Formula, System, Functional, Remark, "ε(0/-1) − E_VBM, 4H-SiC [eV]"
C dangling bond back-bonded to three Si atoms near the interface of SiO2 on the polar faces of 4H-SiC (model 3), "0.9 Å into the 4H-SiC from interface 2, the C face, (000-1), of 4H-SiC against SiO2", r²SCAN, one site in one model; the same calculation in HSE06 failed its lab check, 1.39